First-principles data

Crystal & Space group & Case & Method & Remark & Result \\
\hline
niobium trialuminide & No. 139 & Fᵢ, most stable position, F coordination: 2 Al + 1 Nb, F precursor: HF, by-product: H₂ & r2SCAN+rVV10 on rescaled r2SCAN geometries & not checked against measurements & solution energy (without zero-point energy) 2.05 eV; solution energy (with zero-point energy from r2SCAN) 2.01 eV \\
SiOCN glass (H atomic fraction 11%, model stoichiometry Si₄₀O₄₀N₁₈C₁₀H₁₄) & - & one Ne atom, most favorable site in one cell, center to nearest glass atom 2.68 Å before insertion, shortest contact after insertion 2.70 Å for Ne–H & r2SCAN+rVV10 & not checked against measurements; the glass is a bond-switching model & solution energy (from the free gas, negative if bound) -0.15 eV; zero-point correction to the solution energy 0.01 eV \\
In atom inserted into amorphous Al₂O₃ & - & charge state +2, EF at midgap, averaged over the lowest-energy site of each cell & r2SCAN meta-GGA & not checked against measurements; a learned potential made the glass & solution energy (against bulk In) 2.34 eV; solution energy (against a free In atom) -0.05 eV \\
Pt & Fm-3m & interstitial O, most stable site, O next to 4 Pt, O taken from H2O with release of H2 & r2SCAN+rVV10 on rescaled r2SCAN geometries & the same calculation in r2SCAN missed its lab check on heats of solution; run without spin, though r2SCAN would give the crystal moments & solution energy (without zero-point energy) 3.92 eV; solution energy (with zero-point energy from r2SCAN) 3.72 eV \\
titanium disilicide & No. 63 & V_Ti–O complex, O neighboring 3 Si, incl. Ti vacancy formation, μ_O from O₂(g), μ_Ti from pure Ti & PBEsol on rescaled r2SCAN geometries & not checked against measurements & solution energy (without zero-point energy) 1.20 eV; solution energy (with zero-point energy from r2SCAN) 1.24 eV \\
borophosphosilicate glass with three B and two P to 14 Si (modelled as Si28B6P4O75) & - & one Ar atom, at one cell's lowest site, centred 3.11 Å from the nearest atom of the undisturbed glass, closest contact Ar to O 3.14 Å & r2SCAN+rVV10 & not checked against measurements; the glass is a bond-switching model & solution energy (from the free gas, negative if bound) -0.26 eV; zero-point correction to the solution energy 0.02 eV \\
Ni₂Al₃ & No. 164 & V_Al–C complex, the lowest of the inequivalent Al sites, C next to 4 Ni and 1 Al, including the vacancy's formation, C taken from diamond, removed Al referred to the pure element & r2SCAN meta-GGA & not checked against measurements & solution energy (without zero-point energy) 4.50 eV \\
interstitial Ga in H-free amorphous SiOC at 9% C & - & charge state +3, EF at midgap, averaged over the lowest-energy site of each cell & r2SCAN+rVV10 on r2SCAN geometries & not checked against measurements; the glass is a bond-switching model & solution energy (against bulk Ga) 5.93 eV; solution energy (against a free Ga atom) 2.90 eV \\
interstitial Cd atom in OSG (SiCOH) with two methyl groups per three Si atoms & - & charge state +1, EF at midgap, averaged over the lowest-energy site of each cell & HSE06 on r2SCAN geometries & not checked against measurements; the glass is a bond-switching model & solution energy (against a free Cd atom) 1.10 eV \\
ZrB2 & P6/mmm & Ru on Zr's site & RPBE on r2SCAN geometries & not checked against measurements; may not be converged with the cell's size & solution energy (against bulk Ru and bulk Zr) 4.28 eV \\
cobalt aluminide & No. 221 & V_Co–O complex, O with 1 Co and 4 Al neighbors, incl. Co vacancy formation, μ_O from H₂O with H₂ as product, μ_Co from pure Co & r2SCAN+rVV10 on rescaled r2SCAN geometries & not checked against measurements; run without spin, though r2SCAN would give the crystal moments & solution energy (without zero-point energy) 1.44 eV; solution energy (with zero-point energy from r2SCAN) 1.21 eV \\
CuAl2 & I4/mcm & In on Cu's site & r2SCAN meta-GGA & not checked against measurements & solution energy (against bulk In and bulk Cu) 2.09 eV \\
TiN & Fm-3m & interstitial Pt & optB86b-vdW on r2SCAN geometries & not checked against measurements; it pushes an atom of N off its site & solution energy (against bulk Pt) 10.81 eV \\
tantalum mononitride & No. 187 & Moᵢ & optB86b-vdW on r2SCAN geometries & not checked against measurements; a lower, disordered structure isn't counted & solution energy (against bulk Mo) 13.24 eV \\
an extra Pb atom in fluorosilicate glass (SiOF) with 7% F & - & charge +2, Fermi level at mid-gap, mean over cells' lowest sites & HSE06 on r2SCAN geometries & not checked against measurements; the glass is a bond-switching model & solution energy (against a free Pb atom) -0.72 eV \\
Mo_i in a-SiCN:H ([H] = 39 at.%) & - & in the 0 charge state, mean over the most stable site of each cell & r2SCAN+rVV10 on r2SCAN geometries & not checked against measurements; the glass is a bond-switching model & solution energy (against bulk Mo) 2.81 eV; solution energy (against a free Mo atom) -3.17 eV \\